With PBEsol, we obtain for AlGa₅P₄As₂ (P3m1, trigonal) (+2% uniaxial strain along [11-20], other dimensions held) a lowest optical phonon at the zone centre (negative if imaginary) of 41.39 cm⁻¹.